{"compound": "LuOs2Si2", "space_group": "No. 139", "system": "(100)-oriented surface, 6.2 Å film", "method": "DFT (PBEsol)", "surface formation energy [J/m2]": 2.7}
{"compound": "Sn3Si2CGe4", "space_group": "No. 44", "system": "(100)-oriented surface, 4.0 Å film", "method": "PBE+D3(BJ)", "ionization potential (IP) [eV]": 4.5}
{"compound": "K4Zn3CdO6", "space_group": "No. 1", "method": "PBE+D3(BJ)", "average volume per atom [Å³/atom]": 16}
{"compound": "ZnAl", "space_group": "No. 166", "system": "(11-20)-oriented surface, 8.6 Å film", "method": "DFT (PBE)", "remark": "doubtful: the k-mesh, or the interpolation on it, may be too coarse", "DOS within ~0.2 eV of E_F [states/eV per atom]": 0.340}
{"compound": "ordered KCl0.5I0.5", "space_group": "No. 166", "system": "(11-20)-oriented surface, 6.8 Å film", "method": "DFT-LDA", "E_vac − E_CBM [eV]": 2.0}
{"compound": "Y2GeSiO7", "space_group": "No. 8", "system": "Cl-for-O substitution (Cl_O) (site 5 of 5), 1 in 21", "method": "revPBE", "net μ_spin per cell [Bohr magnetons]": 1, "highest spin magnetic moment among all atomic sites [Bohr magnetons]": 0.253}
{"compound": "CoPt2NiSi2", "space_group": "No. 160", "system": "(11-20)-oriented surface, 5.7 Å film", "method": "DFT (PBEsol)", "DOS within ~0.2 eV of E_F [states/eV per atom]": 0.773, "spin polarisation in the vicinity of the Fermi level [%]": -19.83, "highest spin magnetic moment among all atomic sites [Bohr magnetons]": 1.022}
{"compound": "Fe3CoPdNi", "space_group": "No. 38", "method": "DFT (PBEsol)", "DOS within ~0.4 eV of E_F [states/eV per atom]": 0.961, "spin polarisation in the vicinity of the Fermi level [%]": -35.87, "highest spin magnetic moment among all atomic sites [Bohr magnetons]": 2.754}
{"compound": "Bi4Sb2Te3S6", "system": "2D sheet", "method": "DFT (PBEsol)", "remark": "doubtful", "direction-averaged hole mass m_h (harmonic mean) [mₑ]": 0.928}
{"compound": "rock-salt hafnium carbide", "method": "DFT (PBEsol)", "E_f [eV/atom]": -1.0, "measured": "formation enthalpy -230.3 kJ/mol, or -1.193 eV/atom (B1, 298 K)"}
{"compound": "LaRu2P2", "space_group": "No. 139", "system": "(101)-oriented surface, 3.8 Å film", "method": "DFT (r2SCAN)", "work function [eV]": 4.4}
{"compound": "ordered WS1.5Se0.5", "space_group": "No. 6", "system": "2D sheet, 2 layers", "method": "DFT-LDA", "remark": "doubtful", "E_vac − E_CBM [eV]": 4.1}
{"compound": "MgZn2O3", "space_group": "Imm2", "system": "(010) surface, 19.4 Å film", "method": "DFT (r2SCAN)", "mean nearest-neighbour (NN) spacing [angstrom]": 1.945, "extent of the slab's atomic coordinates along the surface normal [angstrom]": 17.64, "shortest nearest-neighbor distance [angstrom]": 1.855}
{"compound": "rock-salt lead selenide", "system": "P-for-Se substitution (P_Se), 1 in 16", "method": "DFT (PBEsol)", "substitution energy [eV]": 1.8}
{"compound": "α-mercurous molybdate", "system": "2D sheet, 2 layers", "method": "r²SCAN+rVV10", "direction-averaged hole mass m_h (harmonic mean) [mₑ]": 0.810}
{"compound": "monoclinic ZrO2", "space_group": "P21/c", "method": "DFT (PBEsol)", "E_f [eV/atom]": -3.6, "measured": "formation enthalpy -1100.6 kJ/mol (monoclinic, 298 K)"}